Calculated properties

| crystal | space group | case | functional | electronic DOS in a window of about ±0.2 eV centered on the Fermi energy [states/eV per atom] |
|---|---|---|---|---|
| Cu$_{4}$Al$_{5}$ | P$\bar{1}$ | - | HSE06 | 0.248 |
| Ru$_{2}$O$_{3}$ | C2/m | constrained to the V$_{2}$O$_{3}$ lattice | N12 | 0.521 |